CuYBaTe₃ (Cmcm, No. 63), Y-on-Ba antisite, at the chemical potential limit most favorable to the defect / r2SCAN+rVV10 with HSE06 band edges / formation energy at the VBM for charge state +1 0.36 eV / formation energy at the VBM for charge state 0 1.49 eV